Calculated properties

A Hf_Sc center in ScCuGa2 in P4/mmm (1/8 substitution) was studied in HSE06, where its density of states within about 0.4 eV of the Fermi level equals 0.392 states/eV per atom.
Ba2Mg2PbGe in Imma was studied in HSE12, where its density of states within about 0.4 eV of the Fermi level equals 0.073 states/eV per atom and its energy of mixing from BaMgPb and BaMgGe in the P4/nmm structure equals 16.07 meV/atom.
PdAuSn4 in P4/mmm was studied in HSE06, where its density of states within about 0.4 eV of the Fermi level equals 0.364 states/eV per atom.
Within SG4, Zr substituting for Ti in Nb3TiC2Ge2 in P3m1 (1 in 4) is found to have a density of states within about 0.4 eV of the Fermi level of 0.463 states/eV per atom.
A neutral V_Pt center in FePtCu in Imm2 (supercell size: 27 atoms) was studied in SOGGA, where its density of states within about 0.4 eV of the Fermi level equals 0.658 states/eV per atom, its spin polarisation near the Fermi level equals -48.84 %, its net spin moment of the cell equals 29.73 μB and its largest spin moment on one atom equals 2.998 μB.
Within PBEsol, a F_O center in Y2Sc6O in Fm-3m (1/4 substitution) is found to have a density of states within about 0.4 eV of the Fermi level of 1.384 states/eV per atom.
LaGa2SiGe in P3m1 was studied in HSE06, where its density of states within about 0.4 eV of the Fermi level equals 0.275 states/eV per atom and its energy of mixing from LaGa2Ge2 and LaGa2Si2 in the P-3m1 structure equals -0.338 meV/atom.
Within PBEsol, a Cu_Pt center in A15 Nb3Pt in Pm-3n (1/8 substitution) is found to have a density of states within about 0.4 eV of the Fermi level of 1.056 states/eV per atom.
NbCr7 in C2/m was studied in PBEsol, where its density of states within about 0.4 eV of the Fermi level equals 0.688 states/eV per atom.
Within WC, Hf5W in Cmmm is found to have a density of states within about 0.4 eV of the Fermi level of 1.132 states/eV per atom.
A Ge_Al center in hcp aluminum (Ge doping level: 2.08%) was studied in HSEsol, where its density of states within about 0.4 eV of the Fermi level equals 0.388 states/eV per atom.
A neutral V_In center in Ta2NbIn2S6 in C2 (supercell size: 33 atoms) was studied in r2SCAN (remark: doubtful: the cells may differ in a second way, such as a distortion that only some of them made, so their differences needn't come from the stated change), where its density of states within about 0.4 eV of the Fermi level equals 0.337 states/eV per atom.
Within vdW-DF3-opt1, Zr3W3Al2C4 in P-3m1 is found to have a density of states within about 0.4 eV of the Fermi level of 0.385 states/eV per atom.
Zr3RhGa5 in P31m was studied in HSE06, where its density of states within about 0.4 eV of the Fermi level equals 0.309 states/eV per atom.
Within PBEsol, Pb substituting for Al (site 3 of 3) in Au8Al3 in R-3c (1 in 12) is found to have a density of states within about 0.4 eV of the Fermi level of 0.211 states/eV per atom.
Within r2SCAN+rVV10, HfCo2BSi in I4mm is found to have a density of states within about 0.4 eV of the Fermi level of 0.426 states/eV per atom.
A neutral In_Ag center in YScAgIn in F-43m (supercell size: 32 atoms) was studied in HSE06, where its density of states within about 0.4 eV of the Fermi level equals 0.544 states/eV per atom.
In substituting for Bi in YAuBi2 in P4/mmm (1 in 16) was studied in PBEsol, where its density of states within about 0.4 eV of the Fermi level equals 0.461 states/eV per atom.
Within HSE06, a neutral V_Sn center (4-fold site) in Sr2Ir4ZnSn3 in P-4m2 (supercell size: 30 atoms) is found to have a density of states within about 0.4 eV of the Fermi level of 0.390 states/eV per atom.
Within r2SCAN, substitutional vanadium on the Mn site in MnCoPd3Ni3 in P4mm (1/4 substitution) (remark: doubtful) is found to have a density of states within about 0.4 eV of the Fermi level of 0.807 states/eV per atom, a spin polarisation near the Fermi level of -51.82 %, a net spin moment of the cell of 29.89 μB and a largest spin moment on one atom of 3.883 μB.
Within LDA, a Ga_Pt center in PtCoO2 delafossite (1/7 substitution) (remark: doubtful) is found to have a density of states within about 0.4 eV of the Fermi level of 0.284 states/eV per atom.
A Ni_Pt center in IrPtGe in F-43m (1/8 substitution) was studied in rVV10, where its density of states within about 0.4 eV of the Fermi level equals 0.359 states/eV per atom.
A neutral Ga-on-Hf antisite in Hf2Mn3Ga in R-3m (24-atom cell) was studied in HSE06, where its density of states within about 0.4 eV of the Fermi level equals 0.524 states/eV per atom.
A neutral O_i center in SrRu2GeP in I4mm (supercell size: 25 atoms) was studied in r2SCAN+rVV10, where its density of states within about 0.4 eV of the Fermi level equals 0.355 states/eV per atom.
Sn substituting for In in La3RhAg2In3 in P31m (1 in 9) was studied in BEEF-vdW, where its density of states within about 0.4 eV of the Fermi level equals 0.910 states/eV per atom.
A neutral Y_La center in La2YPt4Ga3 in C222 (supercell size: 30 atoms) was studied in HSE06, where its density of states within about 0.4 eV of the Fermi level equals 0.482 states/eV per atom.
Within HSE06, TaNb6C2N5 in P-6m2 is found to have a density of states within about 0.4 eV of the Fermi level of 0.292 states/eV per atom.
Within PBEsol, V6GeAs in Pm-3 is found to have a density of states within about 0.4 eV of the Fermi level of 1.103 states/eV per atom and an energy of mixing from V3Ge and V3As in the Pm-3n structure of -4.212 meV/atom.
Within LDA, a neutral Sb_Pt center (site 2 of 5) in SrPt5Sb in P-1 (supercell size: 42 atoms) is found to have a density of states within about 0.4 eV of the Fermi level of 0.611 states/eV per atom.
Within LDA, a neutral Ni_Mg center in Mg4RhNi in I422 (supercell size: 24 atoms) is found to have a density of states within about 0.4 eV of the Fermi level of 0.565 states/eV per atom.
Within HSE06, Ca2AgGa3Ge4 in P-4m2 is found to have a density of states within about 0.4 eV of the Fermi level of 0.262 states/eV per atom.
A neutral V_Pd center in Ba8Pd3P in R-3m (supercell size: 24 atoms) was studied in r2SCAN+SOC, where its density of states within about 0.4 eV of the Fermi level equals 0.836 states/eV per atom.